Computed values

PBEsol ΔSCF on r²SCAN geometries run on diamond cubic Si (Fd-3m), Ge on Si's site next to Te on Si's site, charge +2, atom: Te with 3 Si at 2.61 to 2.62 Å and 1 Ge at 2.69 Å, part of the defect (remark: such values missed their lab check, which had only other elements; one k-point can split like atoms by about 0.3 eV; less sure, as charge may have moved towards the hole) finished: Te 3d core-level shift with respect to Te_Si in the +2 charge state = -0.08 eV